Computed values

the reaction MoOCl3(g) + 3/2 HCHO(g) → Mo(s) + CO2(g) + 1/2 CO(g) + 3 HCl(g)
functional: rev-vdW-DF2
remark: this method missed its lab check, putting depositions too far uphill
electronic reaction energy: 0.27 eV
reaction free energy with each gas at 1 bar (200 °C): -0.87 eV
reaction free energy with each gas at 1 bar (300 °C): -1.07 eV
reaction free energy with each gas at 1 bar (400 °C): -1.27 eV

reaction Ru(dmpd)2(g) + 3 H2(g) → Ru(s) + 7 C2H4(g), dmpd: 2,4-dimethylpentadienyl
functional: rev-vdW-DF2
remark: this method missed its lab check, putting depositions too far uphill
electronic reaction energy: 2.45 eV
reaction free energy with each gas at 1 bar (200 °C): -0.46 eV
reaction free energy with each gas at 1 bar (300 °C): -1.09 eV
reaction free energy with each gas at 1 bar (400 °C): -1.69 eV

rhodium deposition via RhH(CO)4(g) + 2 H2O2(g) → Rh(s) + 4 CO2(g) + 5/2 H2(g)
functional: RPBE//rev-vdW-DF2
remark: this method missed its lab check, putting depositions too far uphill
electronic reaction energy: -7.58 eV
reaction free energy with each gas at 1 bar (200 °C): -9.52 eV
reaction free energy with each gas at 1 bar (300 °C): -9.85 eV
reaction free energy with each gas at 1 bar (400 °C): -10.18 eV

overall ALD reaction IrF6(g) + 3 HCOOH(g) → Ir(s) + 3 CO2(g) + 6 HF(g)
functional: rev-vdW-DF2
remark: this method missed its lab check, putting depositions too far uphill
electronic reaction energy: -5.94 eV
reaction free energy with each gas at 1 bar (200 °C): -9.29 eV
reaction free energy with each gas at 1 bar (300 °C): -9.94 eV
reaction free energy with each gas at 1 bar (400 °C): -10.60 eV